Computed values

Within r2SCAN, YPt2In (P6_3/mmc) is found to have a density of 12.21 g/cm³, an energy above competing phases of -27 meV/atom, a cohesive energy of 5.53 eV/atom and a states at Fermi level of 0.57 per eV per atom.